Simulation summary

Compound; Symmetry; Case; Method; Remark; Result
zinc-blende GaP; F-43m; Ta on Ga's site, charge 0, spin 1, about Td symmetry, nucleus: P with 3 Ga at 2.37 Å and 1 Ta at 2.42 Å, 2.42 Å from the atom with the most spin, mean of 4 alike; HSE06 hybrid DFT; the isotropic part lacks core polarization; "³¹P A-tensor principal component of least magnitude -52.4 MHz; intermediate-magnitude principal value of the ³¹P hyperfine tensor -52.4 MHz; largest-magnitude principal value of the ³¹P hyperfine tensor -57.6 MHz"
elementary reaction SiH₂I₂* → SiHI₂* + H* on the Si-terminated (111) surface of C54-phase TiSi₂ at a preadsorbed F coverage of 15.4 nm⁻²; -; in-plane cell area 1.36 nm²; r2SCAN+rVV10//rev-vdW-DF2; "the same calculation in rev-vdW-DF2 missed its lab check on clean surfaces' barriers; the surface itself rearranges; the layer rearranges into a lower form than its reference; the layer has a lower arrangement that the search missed; counts from the reactant's rearranged layer; the top may be too high, as its layer is in a higher form than the reactant's; may include a further rebuilding of the surface"; forward barrier Ea,fwd, referenced to the adsorbed reactant 1.28 eV
cubic Y₂O₃; Ia-3, #206; Ca_Y-N_O complex, charge +2, spin 1, on the Y site with 6 O at a mean 2.28 Å, about C1 symmetry, nucleus: O with 1 N at 1.26 Å, 1 Ca at 2.39 Å and 2 Y at 2.62 to 2.63 Å, 1.26 Å from the atom with the most spin; DD-PBE0 on HSE06 geometries; -; "a_iso(¹⁷O) -25.0 MHz; anisotropic ¹⁷O hyperfine coupling constant b (A∥ = a + 2b) 24.5 MHz; ¹⁷O NQCC -7.98 MHz; N↑ − N↓ in the atom's Voronoi cell 0.537 electrons"
oxygen vacancy near the a-HfO₂/a-SiO₂ interface; -; within non-crystalline HfO₂, 2.0 Å from interface no. 1; TASK; "one site in one model; the glass itself may hold the carrier; the same calculation in HSE06 missed its lab check"; thermodynamic charge-state transition energy (-1/-2) measured from the valence band top of amorphous HfO₂ 4.46 eV
the aqueous oxidation of the Ge-Ge bond of Ge(OGeH3)(GeH3)2-GeH3 (a cluster model of germanium under its native oxide) by HO2⁻; -; 3 further explicit waters, etchant at 1 mol/L, multistep oxidation; ωB97M-V/SMD//B3LYP-D4; "this method missed its lab check; no saddle was found, so a constrained structure stands in for it"; G(TS1) − G(separated reactants) for Ge–O formation at 25 °C 21.5 kJ/mol
oxygen interstitial close to the amorphous HfO₂/amorphous Al₂O₃ interface; -; distance to interface 2 = 5.1 Å, in a-Al₂O₃, CN(O) = 2 at q = +2, CN(Al) = 3 at q = -2; HSE06 hybrid DFT; "one site in one model; the glass itself may hold the carrier; the defect moves or rebonds away from this site; its depth differs with its charge; this method missed its lab check; includes rebonding"; 1D configuration coordinate offset ΔQ, charge states +2/0 19.1 amu^½ Å
dissociation of adsorbed SiBrI₂ into adsorbed SiBrI and adsorbed I on the Si-terminated (021) surface of ZrSi₂ (c < a < b setting); -; -; RPBE//rev-vdW-DF2; "no saddle, as the path falls straight to the products; the top lies below the separated reactants or products"; barrier along the proposed path, relative to the adsorbed reactant -0.02 eV
initially bare GaN(10-10), after replacing 1.0 N per nm² by 3 Br each; -; reaction N(surface) + 3 HBr(g) → 3 Br(surface) + NH3(g), 0.99 nm² cell; HSE06//r2SCAN+rVV10; not checked against measurements; avg. reaction energy, zero to current coverage -4.26 eV
aqueous TaO(OH)₂-OTaO(OH)₂ + HF reaction (Ta–O cleavage, Ta₂O₅ cluster model); -; 6 additional explicit water molecules, 1 M etchant, pathway in which the metal first binds the incoming group; LC-ωPBE-D3(BJ)/SMD//B3LYP-D4; "this method missed its lab check; includes the metal's uptake of water; the metal may hold too few waters; forms with a further bridge, which can be much lower, were left out"; "Gibbs free energy of the reactant complex relative to the separated reactants at 25 °C -108.4 kJ/mol; ΔG_TS1 vs. isolated reactants (Ta–F bond making plus 2 H transfers, T = 25 °C) -74.9 kJ/mol; ΔG for forming the first intermediate, with the bond unbroken and a new non-water ligand on the metal, from the separate reactants at 25 °C -142.5 kJ/mol; relative Gibbs energy of TS2 (hydrogen transfer, 25 °C, separated reactants as zero) -100.2 kJ/mol; relative Gibbs energy ΔG of INT2 (bond uncleaved, incoming non-water group bound to the metal, 25 °C, separated reactants as zero) -119.8 kJ/mol; ΔG(TS3, Ta–O cleavage) vs. separated reactants at 25 °C -79.2 kJ/mol"
O impurity in the coherent twin boundary (Σ3 [1-10](111) symmetric tilt) of FCC Ir; -; substitutional at Ir site, 5.21 solute atoms/nm²; LAK + Landauer transport; "the same calculation in r2SCAN missed its lab check on pure metals' clean boundaries; may not be converged"; "increase in resistance-area product over the clean boundary 0.679 fΩ m²; ASR (area-specific resistance) 0.779 fΩ m²; 1 − T̄ (T̄ = mean electron transmission probability) 59.1 %; area-normalized Landauer conductance 0.7585 ×10¹⁵ S/m²"
hydrogenated a-C containing 36 atom % H (C₉₆H₅₄ supercell); -; reaction C=C + NH3 → C(NH2)-CH of one molecule with one C=C bond, at one 1.35 Å bond picked as typical, with the attacked C bonded to 3 C, and the double bond's other C to 1 H and 2 C at angles of 120° and 124° to the bond; PBE0-D3(BJ) on r2SCAN+rVV10 geometries; "the same calculation in r2SCAN+rVV10 missed its lab check on reaction energies; the glass is a bond-switching model"; ΔE_rxn (vs. free molecule + empty glass, negative = favourable) 0.65 eV
monoclinic ZrO₂; -; point defect Ga_Zr, charge +1, spin 1, about C1 symmetry, nucleus: O with 3 Zr at 2.08 to 2.18 Å and 1 O at 2.32 Å, 5.13 Å from the atom with the most spin; HSE06 hybrid DFT; a lower, rearranged state exists; p-projected spin magnetization within the atom's PAW sphere 0.208 electrons
non-crystalline In–Ga–Zn oxide with [In]:[Ga]:[Zn] = 2:3:1; -; "O atom (bonded to 2 In and 1 Ga; 1.80 Å from the defect) at interstitial H (charge +1; as a hydroxyl; nearest metals Ga at 2.5 Å, In at 2.7 Å, In at 2.9 Å, Zn at 3.1 Å and Ga at 3.1 Å)"; r2SCAN meta-GGA; "not checked against measurements; a learned potential made the glass; without the cell's charged background, about 0.2 eV higher per unit of positive charge; with the core hole its sign may differ"; "initial-state O 1s binding energy relative to the average for oxygen in the defect-free film 0.29 eV; ΔEB(O 1s, initial state) with respect to the same site in the defect-free cell 0.43 eV"
a-InZnO (In:Zn = 1:3); -; "O atom (neighbours Zn at 1.97 Å (which has 4 O), In at 2.04 Å (4 O), In at 2.10 Å (6 O); 2.36 Å from the defect) at interstitial H (charge -1; as H on metal; nearest metals Zn at 1.6 Å, Zn at 1.7 Å, Zn at 2.0 Å, Zn at 2.6 Å and Zn at 3.4 Å)"; HSE06 ΔSCF on r2SCAN geometries; "not checked against measurements; a learned potential made the glass; usually not the lowest form at this charge; without the cell's charged background, about 0.2 eV higher per unit of positive charge"; O 1s chemical shift in binding energy, referenced to the average of all O sites in the defect-free film -0.49 eV
interstitial H near the interface of amorphous Al2O3 on ZnO(11-20); -; 2.3 Å into the ZnO layer from interface 1, coordination 1 O (q = +1) and 2 Zn (q = -1); HISS; "one site in one model; one charge is only metastable; the same calculation in HSE06 missed its lab check"; "E(+1/0) − EV, with EV of ZnO 5.97 eV; E(+1/-1) − EV, with EV of ZnO 3.99 eV"
fluorinated wurtzite ZnO(0001), with 5.6 bridging F per nm²; -; recoil ejection of Zn from the surface, kick along the outward normal to the Zn atom, which has 3 Zn-O and 2 Zn-F bonds to the surface and lies 1.10 Å below the highest atom, 1.08 nm² cell at 0 K, one trajectory after a recoil of 5.727 eV, the departing fragment being the kicked atoms with any ligands that hung on them, less any that have broken away; r2SCAN molecular dynamics; -; "spin moment integrated in the departing fragment's atomic spheres at 14.23 fs 0.00 Bohr magnetons; spin moment integrated in the departing fragment's atomic spheres at 26.84 fs 0.00 Bohr magnetons; spin moment integrated in the departing fragment's atomic spheres at 44.58 fs 0.00 Bohr magnetons; spin moment integrated in the departing fragment's atomic spheres at 71.58 fs 0.00 Bohr magnetons; spin moment integrated in the departing fragment's atomic spheres at 119.58 fs 0.00 Bohr magnetons; spin moment integrated in the departing fragment's atomic spheres at 173.58 fs 0.00 Bohr magnetons"
lone Ti adatom on 3% biaxially compressed Pt(111); -; -; r2SCAN+rVV10; the program warned about an electronic state; "shortest distance to an Pt atom at the transition state of the lowest-barrier hop 2.28 Å; adatom z coordinate at the saddle point of the easiest hop, with the clean surface's topmost atom at z = 0 1.75 Å; net Bader charge at the saddle point of the lowest-energy hopping path 1.47 e; abs(ms) of the adatom from Hirshfeld partitioning, saddle point of the lowest-barrier hop 0.00 Bohr magnetons"
a-InZnO (In:Zn = 5:1); -; In atom (bonded to 6 O at 2.15 to 2.33 Å), non-defective cell, melt-quench realization 6; HSE06 on r2SCAN geometries; "such values missed their lab check, which had only other elements; a learned potential made the glass"; ¹¹⁵In C_Q 95 MHz
α-cristobalite SiO₂(101) with a single-silanol density of 4.9 nm⁻²; -; "band of the bend of OH bonded to Si (mixed with the Si-O stretch of OH bonded to Si; the 4th highest in wavenumber of 4 such; one mode per cell) at the reacting site after the step O-H* + Si(nPr)(OMe)3 → O-Si(nPr)(OMe)2* + MeOH, in-plane cell area of 1.6 nm²"; rev-vdW-DF2; "such values missed their lab check in r2SCAN+rVV10; the product may have lower forms"; harmonic normal-mode frequency 874 cm-1
SiF4 adsorbed on bare β-Si3N4(0001); -; coverage 0.67 per nm², intact; rev-vdW-DF2//r2SCAN+rVV10; "not checked against measurements; partly dissociated, with a bond stretched by over 18%; the surface is metastable, as it has a lower form; at best metastable, as a reacted form is lower in r2SCAN+rVV10"; E_slab+ads − E_slab − E_ads,free -0.65 eV
α-Al₂O₃; R-3c, #167; Si_Al-Zr_Al complex, most stable configuration of each charge state; r2SCAN meta-GGA; not checked against measurements; "P_min (q = 0), lowest principal value of the elastic dipole tensor Pij (P > 0 for expansion) 22.6 eV; intermediate principal elastic dipole component, charge 0 (sign convention: positive = expansive) 29.8 eV; highest principal component of the elastic dipole tensor, P_max (charge state 0, positive for expansion of the host) 29.8 eV"
CH3CH(CH3)NCCH2 adsorbed on Al/Cu-terminated η2-CuAl(001) (axes b < c < a); -; -; detailed balance with unit sticking on optB88-vdW//rev-vdW-DF2; the same calculation in rev-vdW-DF2 missed its lab check on binding energies; "log10 k_des (s⁻¹) at 200 °C -10.4; log10 k_des (s⁻¹) at 300 °C -5.2; log10 k_des (s⁻¹) at 400 °C -1.6"
the aqueous oxidation of the Ge-Si bond of Ge(OH)2-Si on an edge of a ten-atom cage cut from silicon and capped with H, as on a (100) face, with Si elsewhere (a cluster model of SiGe) by H2O2; -; 3 further explicit waters, etchant at 1 mol/L, multistep oxidation; ωB97M-V/C-PCM//B3LYP-D4; "this method missed its lab check; ωB97M-V's barriers for Ge and SiGe are far above those from measured etch rates"; "largest free energy barrier at 25 °C measured from the reactants or any preceding minimum 79.4 kJ/mol; decadic logarithm of the Eyring–Polanyi rate per bond in s⁻¹ at 25 °C with etchant at 1 mol dm⁻³ -1.1"
Pt at the Σ11 (113)[1-10] symmetric tilt grain boundary of fcc Cu; -; 0.85 nm² per solute atom; r2SCAN meta-GGA; only its sign was checked against measurements; "Rice-Wang embrittlement energy per solute atom, signed negative for embrittlers and positive for cohesion enhancers, solute at its lowest-energy site on either fracture surface 0.07 eV; change in work of separation per unit area (solute at its most stable site on either fracture surface) 0.01 J m-2"
Ru1 Ti1; Pm-3m, #221; vacancy-mediated migration of Mn, substitutional on the Ti site, paired with a Ti vacancy, chemical potentials limited by the elemental phases or spontaneous vacancy formation, competing compounds neglected; r2SCAN meta-GGA; "this method missed its lab check; may not be converged with the cell's size; an upper bound; a lower path may be missing; diffusion in real samples may be far faster"; "Ea for diffusion, equilibrium cv, Ru-rich 5.01 eV; Ea for diffusion, equilibrium cv, Ti-rich 6.71 eV"
vapor-phase conversion of ScCl₃ and BBr₃ into ScBrCl₂ and BBr₂Cl by exchange of ligands; -; -; CCSD(T)//ωB97X-D3(BJ); not checked against measurements; ΔH_rxn at 298 K -10.7 kJ/mol
interstitial H in a non-crystalline In-Si-Zn mixed oxide (In:Si:Zn = 3:1:2 by moles of metal); -; sample #6, 145 atoms; HSE06 (relaxed in HSE06) + transition-state theory with r2SCAN prefactors; "a learned potential made the glass; the activation energy is too high, to judge by measurements on In-Ga-Zn oxides"; "base-10 logarithm of the defect diffusivity in cm²/s at 100 °C, Fermi energy at the conduction band edge, with trapping at charge -1 -16.1; base-10 logarithm of the defect diffusivity in cm²/s at 200 °C, Fermi energy at the conduction band edge, with trapping at charge -1 -13.1; base-10 logarithm of the defect diffusivity in cm²/s at 300 °C, Fermi energy at the conduction band edge, with trapping at charge -1 -11.1; base-10 logarithm of the defect diffusivity in cm²/s at 400 °C, Fermi energy at the conduction band edge, with trapping at charge -1 -9.8"
first intermediate in the aqueous cleavage of the Si-H bond of SiH2(NH2)-H (a cluster model of hydrogen-rich nitride or polysilazane) by OH⁻; -; "3 further explicit waters, etchant at 1 mol/L, associative path; at this point: adduct"; B3LYP-D4/C-PCM; -; "length of the Si–H bond to the leaving group 1.570 Å; Si–O bond distance (new bond) 1.882 Å; angle θ between the newly formed bond and the bond to the leaving group (LG) 177 degrees"
H₂SO₄-facilitated splitting of the Si–N linkage of SiF₃-NHSiH₃ (a molecular model of silicon nitride) by water in aqueous media; -; microsolvated by 3 additional H2O, c(preassociated etchant) = 1 mol/L, associative path; LC-ωPBE-D3(BJ)/SMD//B3LYP-D4; "this method missed its lab check; no saddle was found, so a constrained structure stands in for it"; G_rel of the 5th TS (Si-N bond scission, T = 25 °C, referenced to separated reactants) 18.5 kJ/mol
free-standing Hf₀.₅Zr₀.₅O₂ slab (parent phase: tetragonal P42/nmc, orientation: (112), cation layers: 8); -; hkl relative to a 3.6 Å × 3.6 Å × 5.2 Å cell, alternating Hf and Zr cation planes, each surface covered with 5 H₂O per 37 Å² cell; one-shot HSE06 on r2SCAN+rVV10 orbitals and geometries; "not checked against measurements; it may have no barrier to the lower form; some molecules are loosely bound and turn easily; sensitive to the arrangement of H; only metastable; the k-mesh can miss a band edge"; "surface ionization potential on the side where the vacuum level lies higher 7.16 eV; lower of the two faces' vacuum levels minus the valence band edge energy 6.70 eV; E_vac − E_CBM at the surface with the higher vacuum level 1.40 eV; lower-vacuum-level-side electron affinity 0.94 eV"
4H-SiC; P6₃mc, #186; Mg_Si-Fᵢ complex, 4H polytype, charge -1, on the Si site with 4 C at 1.88 to 1.89 Å, atom: Mg with 1 F at 1.77 Å, 4 C at 2.02 to 2.32 Å and 3 Si at 2.57 to 2.59 Å, part of the defect; PBEsol ΔSCF on r2SCAN geometries; "such values missed their lab check, which had only other elements; the frozen core may make Mg's shifts 10 to 20% too large"; Mg 2p XPS chemical shift vs. Mg on the Si site (q = -2) 0.89 eV
Al1 N1 Ti2; P6₃/mmc, #194; interstitial Be diffusion; r2SCAN meta-GGA; -; "transition-state beryllium magnetic moment 0 Bohr magnetons; defect relaxation volume in the saddle-point configuration 6.5 Å3; shortest Be-Al interatomic distance at the saddle point 2.13 Å; shortest Be-Ti interatomic distance at the saddle point 2.49 Å"